DFT results

Rb2SiF6 (rubidium fluosilicate) (Fm-3m), with the lattice vectors of K2SiF6 by GGA-PBEsol (remark: doubtful) -> reciprocal of the direction-averaged inverse hole effective mass 6.519 m₀
WMoCGe (P3m1) by LDA -> E_f -0.02 eV/atom
Ba2ZnN2 (I4/mmm) by HSE06@PBE -> calculated lowest direct band-gap energy E_dir 1.262 eV
ScYN2 (P4/nmm) by GGA-PBEsol -> atomic volume 12.8 Å³/atom
rock salt magnesium monosulfide (Fm-3m), biaxial ε∥ = +1%, (001) plane by GGA-PBEsol -> lowest ω_opt(Γ) (< 0 if imaginary) 221.1 cm-1, lattice thermal conductivity (κxx + κyy + κzz)/3 at 300 K 15.22 W/m-K, lattice thermal conductivity perpendicular to the c axis at 300 K 14.20 W/m-K, κL along the c axis at 300 K 17.27 W/m-K, κl,avg (300 K, no isotope scattering) 15.91 W/m-K
LiF (lithium fluoride), ε_[001] = +1%, uniaxial by GW (G0W0@PBE) -> calculated Eg 13.45 eV; vs experiment: unstrained LiF (rock salt, Fm-3m): band gap 13.7 eV (mostly low-temperature values)
LaCu2Si2 (I4/mmm) by PBE+SOC -> density of states within about 0.2 eV of the Fermi energy 0.280 states/eV per atom
rock salt rubidium bromide (Fm-3m) by GGA-PBE -> calculated lowest direct band-gap energy E_dir 4.185 eV; vs experiment: band gap 7.4 eV (rocksalt)